DFT results

When Ba2GdZrO6 [C2/m] is calculated with r²SCAN, the magnetisation is 0.44 T and the spin polarisation at Fermi level is 100 %.